tetragonal Al3Ru2 (I4/mmm, no. 139), vacancy-assisted Na migration, substitutional on the Ru site, paired with V_Ru
functional: r2SCAN
m_Na, lowest-energy state: 0 μ_B
ΔV_rel (ground state): 7.8 Å3
minimum Na-Al distance in the ground state: 2.63 angstrom
minimum Na-Ru distance in the ground state: 3.12 angstrom

Hf (P63/mmc), Na migration by the vacancy mechanism, on Hf's site, paired with a vacancy of Hf
functional: r2SCAN
m_Na, lowest-energy state: 0 μ_B
ΔV_rel (ground state): -5.9 Å3
minimum Na-Hf distance in the ground state: 3.10 angstrom